First-principles data

monoclinic hafnium zirconium titanium silicide (HfZrTi2Si8) [#8], (001) in-plane biaxial strain of -0.5% by PBE -> longest distance from Si to its first shell of neighbours 2.803 Å, strain normal to the (001) plane 0.367 %
monoclinic tantalum niobium molybdenum silicide (TaNbMoSi6) [#3], +2% strain applied along the [001] axis by PBEsol -> longest distance from Si to its first shell of neighbours 3.314 Å, mean transverse strain -0.331 %
orthorhombic Ge2 Nb1 Si2 Ti3 [#47], +0.75% strain applied along the [010] axis by PBEsol -> longest distance from Si to its first shell of neighbours 2.937 Å, mean transverse strain -0.162 %
orthorhombic Ge1 Pt2 Si1 [#31] by PBEsol -> longest distance from Si to its first shell of neighbours 2.604 Å
SnSi6Ge7 [C2], -0.5% biaxial strain in the (100) plane by PBEsol -> longest distance from Si to its first shell of neighbours 2.419 Å, strain normal to the (100) plane 0.350 %
triclinic Ge1 N4 O2 Si1 Ti2 [#1] by PBEsol -> longest distance from Si to its first shell of neighbours 1.750 Å
monoclinic hafnium cobalt nickel silicide (HfCoNi2Si4) [#6], at 10 GPa by PBEsol -> longest distance from Si to its first shell of neighbours 2.679 Å, change in volume -5.276 %
orthorhombic Ge1 O4 Si1 [#65], -0.75% strain applied along the [100] axis by PBEsol -> longest distance from Si to its first shell of neighbours 1.803 Å, mean transverse strain 0.101 %
monoclinic Ge5 Si4 Sn1 [#8], -1% strain applied along the [001] axis by r2SCAN -> longest distance from Si to its first shell of neighbours 2.423 Å, mean transverse strain 0.159 %
orthorhombic Ge2 Si1 Sn3 [#44] by PBEsol -> longest distance from Si to its first shell of neighbours 2.602 Å
orthorhombic zirconium titanium silicide (ZrTiSi2) [#31], at 2.5 GPa by PBE -> longest distance from Si to its first shell of neighbours 2.932 Å, change in volume -1.680 %
monoclinic Mg1 O3 Si1 [#12], (001) in-plane biaxial strain of +2% by PBEsol -> longest distance from Si to its first shell of neighbours 1.631 Å, strain normal to the (001) plane -1.627 %
monoclinic Ge1 Ni4 Si3 [#4], (001) in-plane biaxial strain of -3% by PBEsol -> longest distance from Si to its first shell of neighbours 2.748 Å, strain normal to the (001) plane 4.718 %
orthorhombic titanium silicide (TiSi) [#65], (010) in-plane biaxial strain of +0.5% by PBEsol -> longest distance from Si to its first shell of neighbours 2.795 Å, strain normal to the (010) plane -0.668 %
monoclinic Ge2 Si3 [#8], (010) in-plane biaxial strain of -3% by PBEsol -> longest distance from Si to its first shell of neighbours 2.387 Å, strain normal to the (010) plane 1.876 %
orthorhombic TiNiSi, (010) in-plane biaxial strain of -1% by PBEsol -> longest distance from Si to its first shell of neighbours 2.609 Å, strain normal to the (010) plane 0.923 %